Calculated properties

compound & space group & case & functional & result \\
\hline
Pb₂Fe₂OS₂F₂ & I4/mmm & at 6 GPa & PET-OMat-S (machine-learned potential) & lowest optical phonon frequency at Γ (imaginary shown as negative) 52.15 cm^-1 \\
Ta₂MoNi & P4/mmm & - & EAM (force field) & lowest optical phonon frequency at Γ (imaginary shown as negative) 98.60 cm^-1 \\
SrAg₂S₂ & I4₁/amd & -1% uniaxial strain along [110] & PET-OMat-S (machine-learned potential) & lowest optical phonon frequency at Γ (imaginary shown as negative) 23.27 cm^-1 \\
CaMg6La & P-6m2 & - & DFT (PBEsol) & lowest optical phonon frequency at Γ (imaginary shown as negative) 51.20 cm^-1; ab-plane electron-phonon resistivity at 300 K 77.96 μΩ-cm; phonon contribution to the c-axis resistivity at 300 K 102.3 μΩ-cm; electron-phonon coupling constant λ 0.684; electronic MFP λ_e (T = 300 K) 2.566 nm \\
Ir₃Ni₂ & C2/m & - & DFT (PBEsol) & lowest optical phonon frequency at Γ (imaginary shown as negative) 132.7 cm^-1 \\
CaSnSeO₆ & P312 & - & SevenNet-l3i5 (machine-learned potential) & lowest optical phonon frequency at Γ (imaginary shown as negative) 121.5 cm^-1 \\
Ba4Zn3AgGe4 & I-42m & - & HSE06 hybrid DFT & lowest optical phonon frequency at Γ (imaginary shown as negative) 46.25 cm^-1 \\
Pb₂SnGeP₄ & I4̄ & - & HSE06 hybrid DFT & lowest optical phonon frequency at Γ (imaginary shown as negative) 40.64 cm^-1 \\
Fe₂CoPb & F4̄3m & - & DFT (PBEsol) & lowest optical phonon frequency at Γ (imaginary shown as negative) 152.2 cm^-1 \\
HfVSi2O7 & C2 & at 3 GPa & DFT (PBEsol) & lowest optical phonon frequency at Γ (imaginary shown as negative) 116.2 cm^-1 \\
Cs₂GeClBr₅ & I4mm & - & AM05 & lowest optical phonon frequency at Γ (imaginary shown as negative) 38.26 cm^-1 \\
ZrTi2O6 & Cm & at 2.5 GPa & DFT (PBEsol) & lowest optical phonon frequency at Γ (imaginary shown as negative) 111.0 cm^-1; orientationally averaged electronic relative permittivity ε_r,∞ 5.937; direction-averaged n(0) 2.437 \\
Sr₂AsCl & R3̄m & - & AM05 & lowest optical phonon frequency at Γ (imaginary shown as negative) 88.08 cm^-1 \\
B11 TiCu & - & +2.4% biaxial strain in the (100) plane, other dimensions held & GAM & lowest optical phonon frequency at Γ (imaginary shown as negative) 175.6 cm^-1 \\
Mn₂GaGe & Fm3̄m & - & r2SCAN meta-GGA & lowest optical phonon frequency at Γ (imaginary shown as negative) 130.5 cm^-1 \\
Sn₃GeSi₆ & R3m & - & r2SCAN meta-GGA & lowest optical phonon frequency at Γ (imaginary shown as negative) 43.39 cm^-1 \\